Task: estimate the rVV10 result for K2PdSe10 (Pbam).
Answer: E_form -0.36 eV atom⁻¹